Calculated properties

compound  space group  method  result
KMnP  P4/nmm  DFT (r2SCAN)  AFM ordering temperature (TN) 350 K; magnetic transition temperature (MFA) 1200 K; Curie–Weiss temperature -2350 K; bandwidth of the spin-wave dispersion 139 meV; smallest spin wave velocity 7.9 km/s
BaYTe2  R3m  r2SCAN+rVV10  imaginary part of the interband dielectric function at 3 eV 3.4; imaginary part of the interband dielectric function at 5 eV 8.5
dhcp FeH  P63/mmc  DFT (r2SCAN)  product of resistivity and electron mean free path along the least favourable axis 9.56 ×10⁻¹⁶ Ω m²; spin polarization of the current 42 %
Zn2TeSe  R3m  r2SCAN+rVV10  electron DOS effective mass 0.13 m₀; CB effective density of states at 300 K 1.2e+18 per cm³; energy offset of the second conduction band from the first 1.76 eV; hole eff. mass 0.46 m₀; DOS effective mass m*_DOS (holes) 1.1 m₀; 300 K effective density of valence-band states NV 3e+19 per cm³
Rb2NaWF6  Fm-3m  r2SCAN+U  W magnetic moment 1.50 Bohr magnetons; F magnetic moment 0.04 Bohr magnetons
Mn2NiGaC  P4/mmm  DFT (r2SCAN)  principal component of the electric field gradient at the manganese site -10.8 ×10²¹ V/m²; manganese electric field gradient (EFG) asymmetry parameter 0.19; magnitude of CQ(Mn) 86.5 MHz; highest-frequency Mn NQR line 25.7 MHz; principal component of the electric field gradient at the nickel site 3.01 ×10²¹ V/m²; nickel electric field gradient (EFG) asymmetry parameter 0.00
Ti2O  Cmcm  DFT (r2SCAN)  orbital-resolved DOS at EF for Ti 3d (eV⁻¹ per Ti atom) 0.47; orbital-resolved DOS at EF for O 2p (eV⁻¹ per O atom) 0.036
La2PdSn6  Amm2  DFT (r2SCAN)  K0 64 GPa
BaReCl6  R-3  hybrid DFT (HSE06)  theoretical VBM–CBM gap 2.9 eV
MgHf3Mn2  P4/mmm  DFT (r2SCAN)  total magnetic moment per atom 0.0 μB/atom
Ca2IrCu2  C2/c  DFT (r2SCAN)  nearest-neighbour Ir–Cu distance 2.52 angstrom; nearest-neighbour Ca–Cu distance 2.88 angstrom
Li3NpPu2Te6  C2/m  r2SCAN+rVV10  absolute local spin moment on Np including SOC 3.66 Bohr magnetons; absolute local spin moment on Pu including SOC 4.80 Bohr magnetons; net spin moment μS from a spin-orbit calculation 13.61 μB per formula unit
Y4RuZn  F-43m  DFT (r2SCAN)  theoretical VBM–CBM gap 0.0 eV
V3S4  C2/m  hybrid DFT (HSE06)  theoretical VBM–CBM gap 0.3 eV
C18H16AuCl2N2P  P-1  r2SCAN+rVV10  C 2p orbital occupancy per atom 2.9; mean energy of the filled carbon 2p states measured from the valence band edge -5.33 eV; P 3p orbital occupancy per atom 2.7; mean energy of the filled phosphorus 3p states measured from the valence band edge -4.92 eV; Cl 3p orbital occupancy per atom 5.3; mean energy of the filled chlorine 3p states measured from the valence band edge -2.97 eV
Co2MnSe4  Fd-3m  hybrid DFT (HSE06)  theoretical minimum vertical gap between the valence and conduction bands 1.95 eV
Cs2BaP2O6  R-3m  DFT (r2SCAN)  hull distance 10 meV atom⁻¹; atomization energy per atom 5.09 eV/atom; calculated density 4.41 g/cm^3
Ni3Pt4Ga  I4/mmm  DFT (r2SCAN)  fractional change in magnetic moment per fractional change in volume 0.87; incompressibility K 227 GPa
Y6CuAl5  Cmmm  DFT (r2SCAN)  elastic stiffness C44 64.8 GPa; elastic stiffness C55 67.2 GPa; elastic stiffness C66 9.3 GPa
Ca2Zn2P3  C2/m  r2SCAN shifted to the HSE06 gap  real part of the refractive index for E ∥ b at 589 nm 3.34; n(589 nm) at 3° from the a axis 3.50; RI at 589 nm (close to the ab-plane normal) 3.96
BaC2O2N2  R-3c  hybrid DFT (HSE06)  theoretical minimum vertical gap between the valence and conduction bands 6.04 eV; theoretical SOC-corrected band gap 6.00 eV
RbBaNbS4  P21/m  hybrid DFT (HSE06)  theoretical minimum vertical gap between the valence and conduction bands 3.18 eV; theoretical SOC-corrected band gap 3.17 eV
C12H28Cs2MgN12O22  P-1  r2SCAN+rVV10  principal component of the electric field gradient at the cesium site -4.45 ×10²¹ V/m²; cesium electric field gradient (EFG) asymmetry parameter 0.64; magnitude of CQ(Cs) 0.369 MHz; highest-frequency Cs NQR line 0.076 MHz; principal component of the electric field gradient at the magnesium site -0.24 ×10²¹ V/m²; magnesium electric field gradient (EFG) asymmetry parameter 0.73
Ni3Sn4  C2/m  DFT (r2SCAN)  elastic stiffness C11 201 GPa; elastic stiffness C12 71.5 GPa; elastic stiffness C13 70.6 GPa; elastic stiffness C22 175 GPa; elastic stiffness C23 87.8 GPa; elastic stiffness C33 186 GPa